First-principles data

A C atom (bonded to 2 H, O and C; one of 4 alike) of intact adsorbed Si(OEt)4 on pristine RuAl (110) facet (coverage 1.00 per nm²) was studied in r²SCAN on r²SCAN+rVV10 geometries (remark: at best metastable, as a reacted form is lower), where its Bader atomic charge q(C) in the electronic ground state equals 0.48 e, its net Bader charge of the core-ionized carbon atom, core-hole charge included equals -0.61 e, its change in adsorbate Bader electron population from the ground state to the core-hole state (overestimates electron transfer) equals 0.55 and its full span of initial-state C 1s XPS shifts within the set of like atoms (highest − lowest) equals 0.42 eV.